DFT results

Q: What does DFT (PBEsol) give for In transport along the (112̄1)/[11̄00] symmetric tilt grain boundary in hexagonal close-packed Ru (remark: the same calculation in r2SCAN missed its lab check)?
A: The energy of substitutional In relative to the lowest-energy In configuration there is 0.00 eV and the relative energy of the substitutional In–vacancy pair on Ru sites, referenced to the most stable In state there is 1.47 eV.

Task: estimate the RPBE result for lateral In transport along the coincidence interface of the (111) face of Cu with the Si-terminated (111) face of 3C-SiC (13:9 heterointerface supercell, azimuthal angle 13.9°, misfit strain of -1.4% and -1.4% accommodated in SiC) (remark: the same calculation in r2SCAN missed its lab check; an idealized interface).
Answer: energy of substitutional In relative to the lowest-energy In configuration there 0.00 eV and relative energy of the substitutional In–vacancy pair on Cu sites, referenced to the most stable In state there 0.59 eV